Relaxed structures from a DFT study of interstitial H near the interface of SiO2 on Si(111)

They can include metastable forms and reference structures, such as a clean host or a free molecule. Learned potentials proposed many of the starting structures, and made any amorphous part.

A periodic cell (H7O85Si182, charge -1), relaxed in r2SCAN:
274
Lattice="11.5491 0 0 0 13.3358 0 -0.2515 0.7446 30.4363" pbc="T T T"
Si 7.612 0.199 0.65
Si 9.547 3.631 0.593
Si 9.593 10.282 0.647
Si 11.448 0.295 0.68
Si 1.954 3.462 0.745
Si 0.028 6.913 0.714
Si 3.751 6.943 0.724
Si 1.857 10.284 0.71
Si 5.607 10.348 0.671
Si 3.779 0.398 0.776
Si 5.677 3.605 0.815
Si 7.614 6.861 0.836
Si 7.595 9.18 1.323
Si 7.646 2.463 1.396
Si 1.852 12.527 1.431
Si 11.464 2.512 1.452
Si 1.893 5.73 1.476
Si 9.61 5.822 1.483
Si 11.491 9.149 1.471
Si 3.758 9.162 1.508
Si 5.671 12.53 1.505
Si 9.551 12.485 1.472
Si 5.656 5.825 1.57
Si 3.822 2.509 1.749
Si 7.624 9.164 3.732
Si 7.649 2.47 3.784
Si 11.479 2.494 3.824
Si 1.876 5.778 3.84
Si 9.591 5.811 3.835
Si 11.482 9.146 3.825
Si 1.854 12.5 3.806
Si 9.557 12.483 3.825
Si 5.688 5.824 3.902
Si 3.781 9.155 3.854
Si 5.695 12.5 3.857
Si 3.799 2.49 4.038
Si 9.56 1.37 4.612
Si 7.646 4.699 4.591
Si 11.493 4.699 4.645
Si 1.855 8.019 4.602
Si 9.539 8.049 4.588
Si 5.72 8.062 4.62
Si 3.766 11.383 4.631
Si 7.627 11.365 4.595
Si 11.484 11.373 4.605
Si 1.833 1.363 4.661
Si 5.747 1.367 4.676
Si 3.782 4.723 4.721
Si 1.845 1.356 7.017
Si 5.738 1.359 7.018
Si 9.563 1.366 6.973
Si -0.053 4.701 6.993
Si 3.791 4.711 7.048
Si 7.65 4.704 6.952
Si 1.864 8.025 6.958
Si 9.555 8.04 6.961
Si 5.724 8.052 6.978
Si 3.779 11.374 6.991
Si 7.642 11.359 6.96
Si 11.484 11.367 6.964
Si 7.653 0.236 7.775
Si 11.466 0.24 7.788
Si 3.789 0.258 7.79
Si 1.858 3.586 7.791
Si 5.737 3.593 7.764
Si 9.562 3.591 7.753
Si -0.063 6.93 7.757
Si 3.793 6.942 7.773
Si 7.636 6.924 7.766
Si 1.848 10.244 7.752
Si 5.714 10.268 7.771
Si 9.564 10.257 7.767
Si 1.867 3.585 10.137
Si 5.75 3.588 10.108
Si 9.568 3.593 10.102
Si -0.045 6.926 10.118
Si 3.799 6.926 10.12
Si 7.641 6.924 10.133
Si 1.847 10.232 10.107
Si 5.722 10.262 10.129
Si 9.572 10.257 10.135
Si -0.082 13.57 10.146
Si 7.649 13.568 10.127
Si 3.793 0.255 10.155
Si -0.074 2.471 10.889
Si 3.818 2.505 10.891
Si 7.664 2.456 10.894
Si 1.881 5.809 10.917
Si 5.709 5.798 10.914
Si 9.579 5.819 10.889
Si 3.785 9.148 10.885
Si 7.649 9.152 10.92
Si 1.853 12.446 10.89
Si 5.723 12.474 10.94
Si -0.072 9.13 10.951
Si 9.543 12.466 10.97
Si 7.686 2.448 13.243
Si -0.064 2.468 13.229
Si 3.84 2.528 13.236
Si 9.6 5.82 13.237
Si 3.785 9.142 13.225
Si 1.848 12.426 13.235
Si 1.9 5.804 13.28
Si 5.708 5.782 13.275
Si -0.081 9.115 13.329
Si 7.659 9.151 13.283
Si 5.725 12.474 13.306
Si 9.523 12.471 13.345
Si 1.908 1.355 13.834
Si 7.682 4.683 13.944
Si 5.737 1.39 14.029
Si -0.035 4.686 14.019
Si 5.716 8.028 13.96
Si 3.787 11.345 14.037
Si 9.593 1.37 14.134
Si 1.89 8.025 14.062
Si 9.527 7.999 14.147
Si -0.102 11.351 14.08
Si 3.79 4.711 14.193
Si 7.605 11.337 14.192
Si 1.951 1.325 16.113
Si 7.718 4.639 16.257
Si 5.716 8.015 16.277
Si 5.739 1.394 16.372
Si 0.001 4.69 16.36
Si 1.908 8.024 16.416
Si 3.759 11.328 16.386
Si 11.386 11.335 16.437
Si 9.63 1.387 16.529
Si 9.495 7.925 16.546
Si 3.796 4.705 16.642
Si 7.56 11.309 16.611
Si 3.817 13.572 17.035
Si 1.83 3.426 17.147
Si 1.786 10.264 17.116
Si 0.099 13.593 17.063
Si 5.831 3.62 17.175
Si 9.641 3.664 17.249
Si 7.467 6.762 17.186
Si -0.011 6.903 17.151
Si 7.629 13.618 17.178
Si 3.873 7.021 17.315
Si 5.572 10.127 17.289
Si 9.494 10.145 17.328
H 3.755 13.622 18.514
O 0.632 13.735 18.617
O 1.533 2.966 18.71
O 6.915 6.439 18.727
O 1.689 10.325 18.747
O 7.419 0.484 18.794
O 6.189 3.843 18.776
O 9.758 3.913 18.869
O 4.159 7.4 18.917
O 5.267 9.808 18.899
O 9.519 9.958 18.973
Si 1.206 1.606 19.549
Si 0.163 6.815 19.479
Si 6.604 5.135 19.686
H 1.184 5.827 19.897
Si 4.559 8.683 19.868
O 10.22 6.324 19.957
O 0.601 8.289 20.046
O 7.907 11.644 20.149
Si 9.588 4.826 20.23
Si 1.633 9.54 20.157
Si 8.023 13.259 20.177
O 2.556 1.104 20.277
O 9.566 13.67 20.301
Si 8.88 10.379 20.405
O 7.984 4.893 20.474
O 3.158 9.152 20.519
O 0.078 1.875 20.641
O 5.336 5.315 20.691
O 5.546 8.44 21.146
O 7.997 9.211 21.085
O 1.13 10.587 21.26
O 7.183 0.53 21.379
Si 10.634 0.86 21.419
O 10.056 10.728 21.431
O 10.372 4.244 21.475
O 4.76 1.508 21.573
Si 3.152 1.538 21.714
O -0.07 12.884 21.875
Si -0.103 11.288 22.016
O 2.61 3.011 22.108
Si 6.715 9.119 22.073
Si 5.193 5.447 22.306
Si 6.008 0.898 22.388
O 1.483 7.126 22.527
O 9.924 1.637 22.605
O 6.287 10.58 22.617
H 8.57 3.455 22.678
O 6.625 6.083 22.688
O 3.915 6.34 22.781
H 0.601 7.332 22.846
Si 10.061 3.33 22.866
O 2.668 13.826 22.861
O 5.171 4.046 23.106
O 0.191 3.121 23.187
O 5.511 12.93 23.174
Si 1.711 3.369 23.443
O 6.573 1.897 23.503
O 7.096 8.381 23.48
Si 2.478 6.36 23.558
O -0.016 10.86 23.56
O 2.064 4.862 23.909
Si 6.004 11.574 23.853
Si 7.017 6.861 24.031
Si 6.059 3.244 24.193
Si 2.262 0.783 24.41
O 9.955 4.159 24.359
O 2.285 2.377 24.626
O 8.404 6.338 24.683
O 0.767 13.595 24.684
O 7.307 4.013 24.844
O 4.798 11.091 24.81
O 7.296 11.806 24.827
H 9.851 13.119 24.867
O 2.369 7.11 25.015
Si 0.705 10.612 24.97
O 2.279 10.941 24.958
Si 8.712 4.778 25.121
O 5.774 6.578 25.062
O 0.596 9.042 25.291
O 5.059 2.89 25.421
O 3.311 13.321 25.366
Si 3.527 11.731 25.58
Si 11.102 13.089 25.618
Si 1.47 7.933 26.07
O -0.022 11.568 26.056
Si 7.516 12.011 26.421
O 9.006 4.713 26.727
Si 5.738 6.284 26.654
O 7.51 13.574 26.834
O 10.942 0.665 26.939
O 8.912 11.315 26.874
Si 5.122 3.288 26.974
O 0.332 7.149 26.951
O 5.839 4.739 27.105
O 7.015 7.118 27.148
O 2.464 8.598 27.172
O 6.35 11.283 27.244
O 3.744 11.491 27.176
O 4.363 6.809 27.292
O 3.656 3.357 27.63
O 5.935 2.161 27.792
O 10.934 3.193 27.825
O 10.621 9.403 27.782
O 1.567 1.801 27.901
O 8.514 2.404 27.892
Si 9.413 3.737 27.933
Si 7.314 1.358 27.981
Si -0.035 1.693 28.024
Si 3.751 8.103 28.012
O 4.873 9.259 28.029
Si 5.001 10.866 27.984
O 9.459 7.088 28.101
Si 10.902 7.814 28.059
Si 9.305 10.31 28.075
Si 7.962 7.666 28.295
O 8.067 9.28 28.298
Si 2.688 2.649 28.691
O 9.235 4.457 29.382
O 9.49 11.158 29.441
O 11.107 1.099 29.479
O 0.015 7.64 29.521
O 3.36 7.711 29.523
O 5.066 11.385 29.509
O 7.314 14.024 29.456
O 3.501 1.578 29.615
O 1.976 3.816 29.591
O 7.269 7.224 29.673
H 1.625 10.987 29.654
H 5.261 4.366 29.772

A periodic cell (H7O85Si182, charge -1), relaxed in r2SCAN:
274
Lattice="11.5491 0 0 0 13.3358 0 -0.2515 0.7446 30.4363" pbc="T T T"
Si 7.611 0.226 0.609
Si 9.566 3.647 0.588
Si 9.596 10.299 0.621
Si 11.473 0.282 0.692
Si 1.979 3.461 0.721
Si 0.03 6.923 0.71
Si 3.76 6.95 0.701
Si 1.865 10.298 0.708
Si 5.615 10.363 0.668
Si 3.808 0.409 0.776
Si 5.684 3.614 0.806
Si 7.614 6.866 0.808
Si 7.602 9.186 1.304
Si 7.656 2.479 1.383
Si 11.482 2.514 1.431
Si 1.878 12.535 1.444
Si 9.546 12.501 1.448
Si 1.901 5.734 1.454
Si 9.61 5.836 1.479
Si 3.765 9.168 1.495
Si 11.493 9.163 1.456
Si 5.692 12.542 1.507
Si 5.661 5.833 1.558
Si 3.835 2.517 1.752
Si 7.623 9.173 3.719
Si 7.651 2.481 3.774
Si 11.484 2.5 3.808
Si 1.876 5.786 3.824
Si 9.587 5.823 3.831
Si 3.78 9.162 3.844
Si 11.478 9.158 3.813
Si 1.863 12.508 3.813
Si 9.551 12.494 3.808
Si 5.688 5.834 3.892
Si 5.7 12.51 3.858
Si 3.8 2.499 4.04
Si 9.561 1.38 4.602
Si 7.643 4.708 4.588
Si 11.493 4.706 4.632
Si 1.851 8.028 4.592
Si 5.719 8.071 4.613
Si 9.537 8.06 4.583
Si 3.771 11.388 4.632
Si 7.629 11.371 4.592
Si 11.48 11.386 4.595
Si 1.833 1.373 4.661
Si 5.75 1.378 4.674
Si 3.78 4.734 4.716
Si 1.836 1.366 7.017
Si 5.732 1.368 7.017
Si 9.556 1.375 6.967
Si 3.781 4.722 7.045
Si 7.641 4.713 6.951
Si 11.488 4.709 6.985
Si 1.855 8.034 6.951
Si 5.716 8.06 6.974
Si 9.546 8.051 6.958
Si 3.774 11.38 6.992
Si 7.634 11.367 6.959
Si 11.473 11.378 6.958
Si 1.837 10.253 7.747
Si 7.646 0.244 7.774
Si 11.457 0.25 7.789
Si 3.781 0.267 7.788
Si 1.848 3.595 7.792
Si 5.726 3.603 7.765
Si 9.553 3.6 7.751
Si 7.627 6.934 7.766
Si 11.476 6.938 7.752
Si 3.783 6.951 7.773
Si 5.707 10.275 7.774
Si 9.555 10.267 7.769
Si 1.849 3.593 10.141
Si 5.732 3.597 10.111
Si 9.552 3.602 10.104
Si -0.062 6.935 10.116
Si 3.781 6.934 10.123
Si 7.624 6.934 10.136
Si 1.828 10.241 10.105
Si 5.706 10.268 10.134
Si 9.555 10.267 10.138
Si 7.634 13.577 10.128
Si 11.45 13.58 10.149
Si 3.778 0.263 10.155
Si 3.8 2.513 10.897
Si 7.646 2.464 10.896
Si 11.455 2.48 10.899
Si 1.86 5.817 10.921
Si 5.692 5.807 10.918
Si 9.562 5.829 10.893
Si 3.763 9.156 10.887
Si 7.633 9.161 10.929
Si 1.837 12.456 10.892
Si 5.706 12.482 10.941
Si -0.091 9.138 10.954
Si 9.527 12.476 10.977
Si -0.094 2.476 13.245
Si 3.814 2.534 13.245
Si 7.659 2.456 13.247
Si 9.576 5.832 13.244
Si 3.753 9.149 13.229
Si 1.827 12.435 13.239
Si 1.871 5.81 13.286
Si 5.685 5.79 13.281
Si -0.108 9.123 13.335
Si 7.635 9.161 13.294
Si 5.7 12.48 13.308
Si 9.499 12.48 13.356
Si 1.88 1.364 13.848
Si 5.712 1.394 14.037
Si -0.066 4.696 14.036
Si 7.662 4.69 13.952
Si 5.686 8.039 13.958
Si 3.762 11.35 14.044
Si 9.558 1.379 14.15
Si 1.856 8.028 14.072
Si 11.427 11.36 14.085
Si 3.764 4.72 14.195
Si 9.502 8.008 14.166
Si 7.579 11.349 14.203
Si 1.912 1.334 16.129
Si 7.69 4.647 16.267
Si 5.672 8.03 16.273
Si 5.703 1.396 16.381
Si -0.041 4.701 16.384
Si 1.86 8.023 16.428
Si 3.729 11.331 16.394
Si 11.366 11.346 16.444
Si 9.577 1.392 16.553
Si 3.763 4.717 16.643
Si 9.457 7.941 16.575
Si 7.524 11.322 16.624
Si 3.78 13.575 17.045
Si 1.759 10.262 17.129
Si 0.05 13.608 17.069
Si 1.796 3.443 17.152
Si 5.795 3.624 17.168
Si 7.417 6.775 17.18
Si -0.057 6.908 17.201
Si 7.577 13.622 17.23
Si 9.604 3.665 17.282
Si 3.833 7.033 17.32
Si 5.541 10.131 17.306
Si 9.468 10.176 17.334
H 3.73 13.618 18.523
O 0.544 13.767 18.638
O 1.487 2.992 18.722
O 6.837 6.455 18.709
O 7.35 0.472 18.849
O 6.162 3.84 18.765
O 1.684 10.301 18.762
O 9.728 3.895 18.917
O 4.104 7.418 18.92
O 5.245 9.806 18.915
O 9.513 10.05 18.982
Si 1.165 1.628 19.547
Si 0.174 6.794 19.534
Si 6.52 5.152 19.67
H 1.23 5.823 19.903
Si 4.548 8.675 19.889
O 10.269 6.248 20.085
O 0.604 8.274 20.093
Si 1.631 9.537 20.183
O 7.87 11.668 20.249
Si 7.963 13.285 20.245
O 2.507 1.095 20.254
Si 9.503 4.809 20.261
O 9.514 13.717 20.316
Si 8.86 10.399 20.425
O 7.912 4.943 20.452
O 5.236 5.32 20.64
O 3.157 9.16 20.563
O 0.055 1.91 20.673
O 8.015 9.169 21.03
O 5.567 8.389 21.13
O 1.106 10.607 21.26
Si 10.604 0.866 21.403
O 7.22 0.605 21.487
O 4.76 1.397 21.48
O 10.032 10.731 21.465
O 10.08 4.148 21.594
Si 3.17 1.498 21.669
O -0.122 12.902 21.892
Si -0.125 11.295 22.03
O 2.68 2.991 22.068
Si 6.772 9.001 22.063
Si 5.092 5.404 22.271
Si 5.925 0.796 22.43
O 9.941 1.711 22.612
O 6.539 6.026 22.625
O 1.357 6.999 22.579
O 3.869 6.415 22.709
O 6.353 10.415 22.692
O 2.656 13.811 22.825
Si 10.385 3.258 22.903
H 7.212 3.593 22.959
H 0.572 7.37 22.988
O 5.438 12.698 22.962
O 4.966 4.034 23.07
O 0.398 3.252 23.198
O 7.248 8.227 23.421
Si 1.961 3.39 23.476
Si 2.493 6.387 23.573
O -0.016 10.891 23.575
O 6.205 1.635 23.741
Si 6.002 11.486 23.832
Si 6.169 3.265 24.024
O 2.238 4.865 23.998
Si 7.03 6.72 23.974
O 9.737 3.859 24.229
Si 2.316 0.751 24.391
O 2.387 2.339 24.631
O 8.382 6.087 24.601
O 0.801 13.622 24.68
O 4.816 11.013 24.823
O 7.268 11.854 24.802
O 2.289 10.921 24.948
H 9.893 13.15 24.87
O 5.802 6.507 25.031
O 2.369 7.178 25.001
Si 0.71 10.626 24.981
O 7.306 3.719 25.226
Si 8.651 4.57 25.17
O 4.998 3.156 25.302
O 0.571 9.06 25.298
O 3.366 13.275 25.316
Si 3.553 11.689 25.571
Si 11.141 13.117 25.627
Si 1.472 7.971 26.081
O 0.012 11.598 26.07
Si 7.529 12.041 26.395
Si 5.75 6.3 26.638
O 9.243 4.675 26.686
O 8.911 11.294 26.824
O 7.61 13.591 26.823
O 10.988 0.702 26.936
Si 5.161 3.359 26.857
O 0.345 7.167 26.953
O 7.021 7.181 27.095
O 5.848 4.806 27.211
O 4.366 6.882 27.211
O 2.464 8.648 27.177
O 6.356 11.342 27.24
O 3.747 11.493 27.173
O 5.979 2.186 27.63
O 3.713 3.359 27.607
O 10.622 9.416 27.777
Si 7.339 1.407 27.924
O 1.642 1.771 27.913
O 8.572 2.427 27.924
O 11.022 3.175 27.936
Si 9.503 3.732 27.961
Si 3.768 8.139 27.992
O 4.893 9.292 28.039
Si 5.018 10.9 27.986
Si 0.044 1.669 28.062
O 9.451 7.106 28.069
Si 10.896 7.825 28.05
Si 9.303 10.326 28.055
Si 7.956 7.689 28.269
O 8.067 9.302 28.307
Si 2.768 2.652 28.671
O 7.267 0.753 29.417
O 9.278 4.502 29.378
O 9.488 11.19 29.414
O 11.183 1.019 29.488
O -0.001 7.644 29.515
O 3.387 7.712 29.499
O 5.076 11.42 29.509
O 3.572 1.588 29.619
O 2.031 3.807 29.578
O 7.265 7.227 29.645
H 1.631 11.013 29.652
H 5.26 4.367 29.765

A periodic cell (H7O85Si182, charge -1), relaxed in r2SCAN:
274
Lattice="11.5491 0 0 0 13.3358 0 -0.2515 0.7446 30.4363" pbc="T T T"
Si 9.538 3.637 0.543
Si 7.605 0.211 0.624
Si 11.434 0.292 0.666
Si 1.961 3.461 0.709
Si 0.024 6.904 0.701
Si 3.747 6.946 0.708
Si 1.85 10.283 0.698
Si 5.602 10.343 0.673
Si 9.581 10.274 0.651
Si 3.781 0.399 0.752
Si 5.671 3.607 0.795
Si 7.616 6.861 0.832
Si 7.586 9.176 1.331
Si 7.643 2.47 1.375
Si 11.459 2.518 1.412
Si 1.846 12.531 1.408
Si 1.893 5.726 1.461
Si 9.607 5.815 1.474
Si 11.486 9.142 1.46
Si 3.748 9.162 1.504
Si 5.67 12.532 1.489
Si 9.537 12.484 1.458
Si 5.652 5.826 1.556
Si 3.818 2.507 1.731
Si 7.613 9.162 3.736
Si 7.642 2.474 3.769
Si 11.47 2.498 3.795
Si 1.869 5.778 3.829
Si 9.583 5.806 3.829
Si 11.473 9.143 3.815
Si 3.769 9.155 3.85
Si 1.845 12.503 3.787
Si 5.687 12.503 3.844
Si 9.544 12.485 3.814
Si 5.679 5.824 3.891
Si 3.789 2.49 4.023
Si 1.821 1.366 4.644
Si 9.553 1.373 4.596
Si 7.635 4.699 4.587
Si 11.486 4.697 4.636
Si 1.844 8.018 4.599
Si 9.53 8.045 4.583
Si 5.707 8.06 4.617
Si 3.755 11.387 4.619
Si 7.616 11.366 4.59
Si 11.474 11.375 4.59
Si 5.739 1.369 4.664
Si 3.773 4.722 4.713
Si 1.83 1.359 7.004
Si 5.725 1.36 7.01
Si 9.552 1.367 6.962
Si 3.777 4.712 7.042
Si 7.635 4.702 6.951
Si 11.483 4.701 6.988
Si 1.85 8.027 6.957
Si 9.542 8.039 6.959
Si 5.709 8.051 6.976
Si 3.766 11.378 6.982
Si 7.628 11.361 6.956
Si 11.472 11.371 6.952
Si 1.835 10.25 7.747
Si 7.64 0.238 7.77
Si 11.454 0.243 7.782
Si 3.774 0.262 7.784
Si 1.844 3.586 7.788
Si 5.72 3.592 7.766
Si 9.549 3.589 7.75
Si 3.777 6.942 7.773
Si 7.621 6.923 7.765
Si 11.473 6.931 7.756
Si 5.698 10.271 7.765
Si 9.552 10.259 7.76
Si 1.848 3.587 10.137
Si 5.726 3.585 10.113
Si 9.552 3.589 10.102
Si -0.061 6.929 10.12
Si 3.78 6.928 10.122
Si 7.621 6.921 10.134
Si 1.832 10.242 10.106
Si 5.703 10.265 10.124
Si 9.559 10.26 10.129
Si 7.634 13.569 10.125
Si 11.453 13.573 10.143
Si 3.775 0.258 10.154
Si -0.089 2.471 10.898
Si 3.792 2.505 10.904
Si 7.644 2.455 10.894
Si 1.862 5.811 10.923
Si 5.686 5.795 10.918
Si 9.562 5.816 10.883
Si 3.766 9.153 10.885
Si 7.633 9.155 10.909
Si 1.836 12.456 10.902
Si 5.704 12.477 10.94
Si -0.084 9.137 10.951
Si 9.531 12.468 10.971
Si 7.66 2.445 13.244
Si -0.083 2.467 13.244
Si 9.581 5.814 13.229
Si 3.764 9.148 13.227
Si 3.803 2.526 13.254
Si 1.877 5.807 13.289
Si 5.676 5.777 13.281
Si -0.091 9.127 13.333
Si 7.643 9.155 13.268
Si 1.829 12.44 13.255
Si 5.703 12.476 13.309
Si 9.511 12.475 13.348
Si 1.878 1.36 13.903
Si 7.658 4.681 13.935
Si 5.699 8.03 13.94
Si 5.706 1.393 14.033
Si -0.057 4.686 14.028
Si 9.569 1.374 14.139
Si 1.872 8.028 14.074
Si 9.515 7.998 14.117
Si 3.764 11.349 14.05
Si -0.116 11.362 14.105
Si 3.755 4.706 14.216
Si 7.591 11.34 14.185
Si 1.91 1.326 16.199
Si 7.681 4.639 16.246
Si 5.702 8.022 16.252
Si 5.702 1.398 16.376
Si -0.031 4.695 16.373
Si 1.894 8.03 16.433
Si 3.737 11.334 16.403
Si 9.597 1.391 16.535
Si 9.486 7.929 16.503
Si 11.377 11.354 16.472
Si 7.557 11.316 16.6
Si 3.735 4.692 16.677
Si 7.465 6.777 17.143
Si 0.048 13.612 17.148
Si 3.794 13.572 17.078
Si 5.788 3.63 17.171
Si 9.603 3.667 17.244
Si -0.037 6.912 17.156
Si 1.769 10.264 17.154
Si 7.594 13.626 17.172
Si 1.746 3.417 17.253
Si 3.873 7.017 17.304
Si 5.572 10.137 17.263
Si 9.487 10.133 17.305
H 3.759 13.607 18.559
O 6.961 6.466 18.704
O 0.493 13.787 18.717
O 7.364 0.491 18.777
O 1.345 2.994 18.801
O 6.154 3.881 18.77
O 1.67 10.302 18.788
O 9.721 3.932 18.869
O 4.227 7.395 18.892
O 5.295 9.823 18.878
O 9.521 9.856 18.933
Si 0.165 6.8 19.483
Si 1.041 1.637 19.702
Si 6.588 5.18 19.652
H 1.173 5.777 19.845
Si 4.615 8.682 19.842
O 10.231 6.305 20.008
O 0.653 8.237 20.096
O 8.16 11.736 20.061
Si 8.093 13.351 20.143
O 9.519 0.726 20.239
Si 9.534 4.834 20.215
Si 1.679 9.499 20.193
O 2.494 1.185 20.285
Si 9 10.403 20.372
O 7.939 4.901 20.484
O 3.21 9.097 20.501
O 5.337 5.419 20.662
O 0.033 1.875 20.899
O 5.616 8.484 21.12
O 8.04 9.332 21.111
O 10.247 10.642 21.328
O 7.127 13.753 21.339
O 1.276 10.507 21.364
O 4.751 1.437 21.526
O 10.192 4.231 21.527
Si 10.46 0.73 21.65
Si 3.154 1.524 21.706
O 0.131 12.878 21.659
Si 0.014 11.316 21.968
Si 6.74 9.222 22.057
O 2.763 3.026 22.187
Si 5.231 5.572 22.27
Si 6.025 0.909 22.352
H 9.511 13.113 22.377
O 1.432 6.707 22.556
O 6.255 10.676 22.581
O 6.677 6.166 22.668
O 3.983 6.511 22.742
O 10.125 1.894 22.836
Si 10.53 3.438 22.887
H 0.542 6.831 22.893
O 2.676 13.834 22.875
O 5.169 4.166 23.059
O 6.646 2.054 23.299
O 0.509 3.704 23.276
O 5.565 13.054 23.323
O 7.1 8.482 23.478
O -0.005 10.969 23.549
Si 2.049 3.476 23.573
Si 2.61 6.359 23.614
Si 6.019 11.623 23.868
Si 7.024 6.961 24.016
Si 6.047 3.302 24.097
O 9.773 4.197 24.111
O 2.625 4.848 24.17
Si 2.244 0.758 24.413
O 0.719 13.646 24.644
O 2.311 2.344 24.7
O 8.403 6.409 24.68
O 7.27 4.086 24.777
O 4.806 11.111 24.803
O 7.323 11.762 24.837
Si 0.696 10.651 24.948
H 9.815 13.111 24.866
O 5.775 6.664 25.035
O 2.373 7.239 24.967
O 2.288 10.906 24.956
Si 8.67 4.831 25.051
O 5.073 2.846 25.313
O 0.541 9.087 25.291
O 3.259 13.293 25.391
Si 3.524 11.709 25.584
Si 11.073 13.108 25.597
Si 1.456 8.003 26.053
O 0.003 11.61 26.055
Si 7.537 11.999 26.422
O 9.083 4.688 26.617
Si 5.706 6.292 26.613
O 7.53 13.568 26.814
O 10.918 0.694 26.913
Si 5.094 3.258 26.873
O 0.345 7.166 26.922
O 8.934 11.311 26.878
O 5.775 4.726 26.993
O 7.007 7.051 27.161
O 2.456 8.639 27.168
O 3.754 11.473 27.177
O 4.334 6.818 27.256
O 6.367 11.289 27.259
O 3.631 3.302 27.538
O 5.926 2.154 27.702
O 8.494 2.435 27.822
O 10.938 3.197 27.822
O 10.63 9.396 27.796
Si 7.309 1.371 27.935
O 1.553 1.775 27.917
Si 9.418 3.746 27.883
Si -0.05 1.687 28.021
Si 10.906 7.803 28.041
Si 3.743 8.115 27.994
O 4.891 9.246 28.009
Si 5.015 10.856 27.982
O 9.463 7.072 28.052
Si 9.304 10.294 28.072
O 8.065 9.256 28.249
Si 7.966 7.643 28.275
Si 2.695 2.636 28.66
O 9.21 4.476 29.325
O 7.305 0.736 29.424
O 9.461 11.134 29.444
O 11.066 1.087 29.463
O 0.006 7.603 29.505
O 3.359 7.718 29.505
O 5.066 11.366 29.509
O 3.526 1.585 29.59
O 2.01 3.825 29.553
H 1.62 10.978 29.642
H 5.255 4.365 29.75
O 7.294 7.222 29.669
